- monoclinic rubidium copper palladium bromide Rb2Cu2PdBr6 [C2/m, #12]: r2SCAN+rVV10 shifted to the HSE06 gap theoretical absorption onset relative to the band gap 0.18 eV, direct optical absorption onset E_onset at 10 μm⁻¹ 2.03 eV, maximum theoretical PV efficiency for a 0.5-micrometer-thick absorber (direct absorption only) 23.0 %
- MgCoP [P4/nmm]: r2SCAN meta-GGA reflection dip wavelength λ_dip 560 nm, reflectance at the dip 32 %
- CaNi3B2 [P6422]: r2SCAN meta-GGA 3d-projected local density of states at the Fermi level per eV per calcium atom 0.11, 3d-projected local density of states at the Fermi level per eV per nickel atom 0.34, 2p-projected local density of states at the Fermi level per eV per boron atom 0.22
- tetragonal Y5Ir2Zn intermetallic [I4/mcm, #140]: r2SCAN meta-GGA bare plasma frequency ωpl 2.55 eV, rms band velocity at the Fermi level 3.00 ×10⁵ m/s, ρλ 24.4 ×10⁻¹⁶ Ω m², lowest plasma frequency ωp 2.39 eV, largest principal value of ωp 2.63 eV, figure of merit ρλ along the optimal transport axis 23.4 ×10⁻¹⁶ Ω m²